Simulation summary

crystal & case & theory & remark & result \\
\hline
HCN adsorbed on the (111) facet of CoSi$_{2}$ with Si as the terminating layer & - & optB88-vdW//rev-vdW-DF2 & the same calculation in rev-vdW-DF2 missed its lab check on binding energies & adsorption Gibbs free energy ΔG$_{ads}$(T, p) at T = 200 °C and p = 10 Pa, harmonic approximation -0.01 eV; adsorption Gibbs free energy ΔG$_{ads}$(T, p) at T = 300 °C and p = 10 Pa, harmonic approximation 0.25 eV; adsorption Gibbs free energy ΔG$_{ads}$(T, p) at T = 400 °C and p = 10 Pa, harmonic approximation 0.51 eV \\
substrate-free HfO$_{2}$ film 6 cation layers thick, cut parallel to the (001) plane of the monoclinic P21/c crystal & 2×1 cell, bare, doped with 2 Al for Hf and 1 O vacancy per 53 Å² cell, dopants in the outermost cation layer & LDA on r²SCAN+rVV10 geometries & not checked against measurements & energy to dissolve Al from α-alumina, with the displaced host cations forming monoclinic HfO$_{2}$ 0.157 eV per Al; dopant-induced shift in the vacuum-level step ΔE$_{vac}$ (dopant side minus far side) 0.35 eV \\